Calculated properties

The reaction [C4H10O3P]* + Ru(tmm)(CO)3 → [C4H10O3P]Ru(tmm)(CO)2* + CO (Ru(tmm)(CO)3 = tricarbonyl(trimethylenemethane)ruthenium) at a full inhibitor layer of butylphosphonic acid (bound by BuPO3H2 → PC4H10O3* + ½ H2; 5.6 per nm²) on clean TiN (100) facet (A = 1.78 nm² per cell) was studied in rev-vdW-DF2//r2SCAN+rVV10 (remark: not checked against measurements; from a constrained structure, not a true saddle), where its transition-state energy referenced to the reactants at infinite separation equals 9.16 eV.
The reaction O-H* + MoO2Cl2 → O-MoO2Cl* + HCl at a full inhibitor layer of ethanol (bound by EtOH + OH* → C2H5O* + H2O; 3.4 per nm²), less one molecule per cell, on amorphous SiO2 with 4.1×10¹⁴ OH/cm² (A = 1.45 nm² per cell) was studied in ωB97M-V//r2SCAN+rVV10 (remark: not checked against measurements; one patch of a glass that a learned potential made; the slab has a lower form), where its transition-state energy referenced to the reactants at infinite separation equals 0.01 eV, its energy barrier with respect to the adsorbed state equals 0.72 eV, its ΔE_rxn (separated reactants → adsorbed products) equals -0.57 eV and its net reaction energy with reactants and products at infinite separation equals -0.17 eV.
Within PBE0-D3(BJ) on r2SCAN+rVV10 geometries, the reaction Si-N + H2S → Si-SH + H-N of one molecule with one Si-N bond in Si3N4 with an amorphous structure (site-averaged over 3 representative bonds) (remark: barely checked against measurements; a learned potential made the glass; probably about 0.2 eV too low, to judge by coupled cluster on molecules; many such bonds gave no path; at some sites the attacked bond doesn't fully break; at some sites the search may have missed a lower form; at some sites a higher saddle may lie on the way) is found to have an E(TS) − E(free molecule) − E(empty glass) of 4.16 eV.
The reaction Ti(NMe2)4 → Ti(NMe2)3* + NMe2* (Ti(NMe2)4 = tetrakis(dimethylamido)titanium) at a full inhibitor layer of acetic acid (bound by AcOH → C2H3O2* + ½ H2; 7.6 per nm²), less one molecule per cell, on bare Ru(0001) surface (A = 1.57 nm² per cell) was studied in rev-vdW-DF2//r2SCAN+rVV10 (remark: not checked against measurements; a surface atom is drawn up, over an unknown barrier; from a constrained structure, not a true saddle), where its transition-state energy referenced to the reactants at infinite separation equals 5.93 eV, its energy barrier with respect to the adsorbed state equals 6.42 eV and its transition-state destabilization by the inhibitor (positive if raised), inhibited minus uninhibited surface at their respective best sites equals 8.24 eV.
The reaction Si2Cl6 → Si(SiCl3)Cl2* + Cl* at a full inhibitor layer of (dimethylamino)trimethylsilane (bound by SiMe3(NMe2) → SiC5H14N* + ½ H2; 2.0 per nm²), less one molecule per cell, on bare W(110) (1.48 nm² cell) was studied in r2SCAN+rVV10 (remark: not checked against measurements; an unconfirmed saddle; other bonds change too), where its transition-state energy referenced to the reactants at infinite separation equals -4.23 eV and its transition-state destabilization by the inhibitor (positive if raised), inhibited minus uninhibited surface at their respective best sites equals -3.48 eV.
The reaction MoCl5 → MoCl4* + Cl* at a full inhibitor layer of 3-hexyne (bound by hexyne → C6H9* + ½ H2; 3.3 per nm²), less one molecule per cell, on bare Mo(110) (1.54 nm² cell) was studied in optB88-vdW//r2SCAN+rVV10 (remark: not checked against measurements; an unconfirmed saddle), where its transition-state energy referenced to the reactants at infinite separation equals -4.12 eV and its energy barrier with respect to the adsorbed state equals 0.34 eV.
The reaction Al-O + H2O → Al-OH + H-O of one molecule with one Al-O bond in Al2O3 with an amorphous structure (single typical site: bond length 1.95 Å, Al under attack with 5 O neighbors, departing O with 3 Al neighbors and angles to the bond of 98° and 121°) was studied in r2SCAN+rVV10 (remark: barely checked against measurements; a learned potential made the glass; other bonds change too; probably about 0.2 eV too low, to judge by coupled cluster on molecules; the search is unsure in glasses with a metal; includes a lasting rearrangement of the glass), where its E(TS) − E(free molecule) − E(empty glass) equals 2.08 eV.
The reaction Ru(EtCp)2 → Ru(EtCp)* + EtCp* (Ru(EtCp)2 = bis(ethylcyclopentadienyl)ruthenium) at a full inhibitor layer of acetylacetone (enol) (bound by Hacac → C5H7O2* + ½ H2; 2.7 per nm²) on bare Co(0001) surface (A = 1.47 nm² per cell) was studied in r2SCAN+rVV10 (remark: not checked against measurements; from a constrained structure, not a true saddle), where its transition-state energy referenced to the reactants at infinite separation equals 4.67 eV, its energy barrier with respect to the adsorbed state equals 5.44 eV and its transition-state destabilization by the inhibitor (positive if raised), inhibited minus uninhibited surface at their respective best sites equals 5.28 eV.